First-principles data

- a-HfO2 (6.7 OH/nm²), surface Hf atom (bonded to 6 O, and to O of the adsorbate; 3.1 Å below the adsorbate-free surface's top heavy atom) beside reacted BuPO3H2 (split into C4H10O3P (on Hf) and H (on O)), coverage = 0.42/nm2: PBEsol ΔSCF on r²SCAN+rVV10 geometries (remark: its lab check passed, but had no case like this; one small patch, and a learned potential made the glass; its calibration, in a metal, may not carry over; other products may be lower; less sure for a transition metal in a compound) Hf 4f7/2 BE (vs. E_vac of the adsorbate-free surface, one-point calibration to experiment) 20.65 eV
- α-cristobalite SiO2(101) with 2.4 OSiMe3 and 2.4 OH per nm², Hf atom (in a molecule with no bond to the surface; bonded to 3 N and 5 C) of intact adsorbed HfCp(NMe2)3, coverage 0.61 per nm²: PBEsol ΔSCF on r²SCAN+rVV10 geometries (remark: its lab check passed, but had no case like this; one of several forms of this termination; its calibration, in a metal, may not carry over; less sure for a transition metal in a compound) Hf 4f7/2 BE (vs. E_vac of the adsorbate-free surface, one-point calibration to experiment) 19.43 eV